| compound | symmetry | case | method | remark | result | experiment |
|---|---|---|---|---|---|---|
| wurtzite boron phosphide | - | uniaxial [11-20] strain of +3%, laterally clamped | MACE-MPA-0 (machine-learned potential) | - | lowest zone-center optical phonon frequency (negative if imaginary) 192.6 cm⁻¹ | - |
| Zr2S3Se | P3m1 | - | PBE+D3(BJ) | - | lowest zone-center optical phonon frequency (negative if imaginary) 32.26 cm⁻¹ | - |
| CuPt-ordered InP0.5As0.5 | - | - | DFT (PBE) | - | lowest zone-center optical phonon frequency (negative if imaginary) 47.33 cm⁻¹ | - |
| rutile GeO2 | P42/mnm | at 3 GPa | vdW-DF-cx | doubtful: the differences between the cells may be largely numerical noise or rounding | lowest zone-center optical phonon frequency (negative if imaginary) 60.47 cm⁻¹ | - |
| In2B5P7 | R3m | - | PET-OMAD-S (machine-learned potential) | - | lowest zone-center optical phonon frequency (negative if imaginary) -31.51 cm⁻¹ | - |
| trigonal tellurium | P3221 | ε_biax = -2.25% in the (0001) plane | vdW-DF2 | doubtful: it relaxed to a cell whose proportions differ from the given one's by over 8% | lowest zone-center optical phonon frequency (negative if imaginary) 82.99 cm⁻¹ | - |
| SrFe2OS2 | Pmmn | - | SevenNet-0 (machine-learned potential) | - | lowest zone-center optical phonon frequency (negative if imaginary) -25.60 cm⁻¹ | - |
| Pb2CaWO6 | Fm-3m | - | DFT (PBEsol) | - | lowest zone-center optical phonon frequency (negative if imaginary) -197.9 cm⁻¹; mean electronic dielectric constant ε∞ 6.835; zero-frequency electronic refractive index (directional average) 2.614; signed birefringence (nε − nω) 0.000 | - |
| SnSi9 | I-4 | - | GFN1-xTB (tight binding) | - | lowest zone-center optical phonon frequency (negative if imaginary) 98.92 cm⁻¹ | - |
| ordered GaP0.25As0.5Sb0.25 | Pmm2 | - | GFN1-xTB (tight binding) | - | lowest zone-center optical phonon frequency (negative if imaginary) 38.55 cm⁻¹ | - |
| GeSi2 | C2/m | ε_biax = +1.5% in the (001) plane | GFN1-xTB (tight binding) | - | lowest zone-center optical phonon frequency (negative if imaginary) 89.11 cm⁻¹ | - |
| PdAuSn8 | C222 | - | MACE-MPA-0 (machine-learned potential) | - | lowest zone-center optical phonon frequency (negative if imaginary) 27.54 cm⁻¹ | - |
| Ga2Al3NAs4 | I-4m2 | - | PET-OMat-S (machine-learned potential) | - | lowest zone-center optical phonon frequency (negative if imaginary) 62.28 cm⁻¹ | - |
| PtNiAuZn | F-43m | - | PET-OMat-S (machine-learned potential) | - | lowest zone-center optical phonon frequency (negative if imaginary) 94.80 cm⁻¹ | - |
| L12 Au3Ni | Pm-3m | at 8 GPa | PET-OMat-S (machine-learned potential) | - | lowest zone-center optical phonon frequency (negative if imaginary) 91.96 cm⁻¹ | - |
| Al5P4As | R3m | - | GFN1-xTB (tight binding) | - | lowest zone-center optical phonon frequency (negative if imaginary) 51.12 cm⁻¹ | - |
| CaPb2Zr3O9 | Amm2 | - | MACE-MPA-0 (machine-learned potential) | - | lowest zone-center optical phonon frequency (negative if imaginary) -56.83 cm⁻¹ | - |
| InAlPBi | Pm | - | DFT-LDA | - | lowest zone-center optical phonon frequency (negative if imaginary) 16.47 cm⁻¹ | - |
| rock-salt ZrN | Fm-3m | +1.5% biaxial strain in the (001) plane | AM05 | - | lowest zone-center optical phonon frequency (negative if imaginary) 458.7 cm⁻¹ | - |
| magnesium sulphide (MgS) | P63mc | at 4.5 GPa | DFT (PBEsol) | - | lowest zone-center optical phonon frequency (negative if imaginary) 26.28 cm⁻¹; mean electronic dielectric constant ε∞ 4.142; zero-frequency electronic refractive index (directional average) 2.035; signed birefringence (nε − nω) 0.007 | MgS (Fm-3m) at ambient pressure: refractive index 2.271 (at 589 nm, 298 K); MgS (rock salt, Fm-3m) at ambient pressure: electronic permittivity 5.1 |
| ruthenium aluminide (RuAl) | P-6m2 | fixed AgAl cell | DFT (PBE) | - | lowest zone-center optical phonon frequency (negative if imaginary) 133.4 cm⁻¹ | - |
| Nb3V3Sn2 | R32 | - | DFT-LDA | - | lowest zone-center optical phonon frequency (negative if imaginary) 97.03 cm⁻¹ | - |
| AlNbC2 | P3m1 | - | PET-OMat-S (machine-learned potential) | - | lowest zone-center optical phonon frequency (negative if imaginary) 80.47 cm⁻¹ | - |
| MnCo3 | Pm-3m | fixed MnZn3 cell | BLYP | - | lowest zone-center optical phonon frequency (negative if imaginary) 13.65 cm⁻¹ | - |
| germanium monosulfide (GeS) | - | 2D sheet, under an in-plane biaxial strain of -1% | MACE-MPA-0 (machine-learned potential) | - | lowest zone-center optical phonon frequency (negative if imaginary) 83.08 cm⁻¹ | - |
| anatase titania | - | ε_biax = +1% in the (001) plane | PET-OMat-S (machine-learned potential) | - | lowest zone-center optical phonon frequency (negative if imaginary) 71.74 cm⁻¹ | - |
| ordered Al0.5Ga0.5P0.5As0.5 | Pmc21 | - | DFT (PBEsol) | - | lowest zone-center optical phonon frequency (negative if imaginary) 68.82 cm⁻¹ | - |
| indium (In) | R-3m | - | DFT (PBEsol) | - | lowest zone-center optical phonon frequency (negative if imaginary) 18.51 cm⁻¹ | - |
| TiMoCu | F-43m | - | EAM (force field) | - | lowest zone-center optical phonon frequency (negative if imaginary) 151.8 cm⁻¹ | - |
| CdZnO2 | P-4m2 | on the lattice of MgZnO2 | SevenNet-0 (machine-learned potential) | - | lowest zone-center optical phonon frequency (negative if imaginary) 71.80 cm⁻¹ | - |
| SnSi7C8 | Pm | - | PET-MAD-S 1.6 (machine-learned potential) | - | lowest zone-center optical phonon frequency (negative if imaginary) 125.3 cm⁻¹ | - |
| In3PAsSb | Imm2 | - | DFT (PBEsol) | - | lowest zone-center optical phonon frequency (negative if imaginary) 38.95 cm⁻¹ | - |